We ran LDA on a (100)-oriented PbSn4S5 surface (space group I4) (4.6 Å film) and found that its ionization potential is 4.80 eV.
We ran HSE06 on a (11-20)-oriented GaAl3P3As surface (space group P3m1) (7.8 Å film) and found that its ionization potential is 6.18 eV.
We ran r2SCAN+D3(BJ)+SOC on a sheet of InGa5Te3Se3 (space group Cm) (2 layers) (remark: doubtful) and found that its ionization potential is 5.21 eV.
We ran HISS on a (001)-oriented RhNbO4 surface (space group P2/c) (7.7 Å film) and found that its ionization potential is 7.50 eV.
We ran optB88-vdW on an ultrathin sheet of HfSnPtSe6 (space group R3) (3 layers) and found that its ionization potential is 5.90 eV.
We ran HSE06 on a (100)-oriented NaAgIn2Te4 surface (space group I-42m) (9.6 Å film) and found that its ionization potential is 5.28 eV.
We ran SOGGA on a neutral Sn-on-Zn antisite defect in a sheet of SnZnSeTe (36-atom cell) (remark: doubtful) and found that its ionization potential is 5.34 eV.
We ran r2SCAN on a (100)-oriented film of TlHF2 (about 9 Å thick (on the ordered crystal's own axes), with Br for the outermost F) and found that its ionization potential is 7.28 eV.
When a (100)-oriented SrCuNiF6 surface (space group C2) (5.4 Å film) is calculated with PBEsol, the ionization potential is 6.22 eV.
We ran revTPSS on a (10-10)-oriented K2HfH6 surface (space group P-62m) (16.3 Å film) and found that its ionization potential is 4.14 eV.
We ran r2SCAN+rVV10 on a sheet of Be2H3BO5 (space group P1) (1 layer) (remark: doubtful) and found that its ionization potential is 4.58 eV.
We ran r2SCAN on a (0001)-oriented Sr4HgPb2 surface (space group R-3m) (9.2 Å film) and found that its ionization potential is 2.63 eV.